Calculated properties

Compound; System; Method; Remark; Isotropic ²⁵Mg hyperfine coupling a [MHz]; Axial ²⁵Mg hyperfine coupling b (A∥ = a + 2b) [MHz]
MgO (magnesium monoxide); Au on the Mg site (AuMg), charge +1, spin 1, about Oh symmetry, nucleus: Mg with 6 O at 2.06 to 2.10 Å, 4.26 Å from the atom with the most spin, mean of 6 alike; PBEsol on HSE06 geometries; the isotropic part lacks core polarization; -1.83; -0.29